| Formula | Space group | Method | Volumetric enthalpy of fusion (based on cold-crystal density) [kJ/cm³] |
|---|---|---|---|
| Li3Ca4Mg5 | P-6m2 | PET-MAD corrected by r2SCAN | 0.58 |
| Zr5CuSb3 | P63/mcm | PET-MAD corrected by r2SCAN | 2.69 |